First-principles data

## triclinic Ga4AlAs2N3 (P1)
rev-vdW-DF2 results
remark: doubtful: it includes the strain energy of another functional's geometry
energy of mixing ΔE_mix (reference states: Ga4AlN5 and Ga4AlAs5, both in space group I-4): 194.2 meV per atom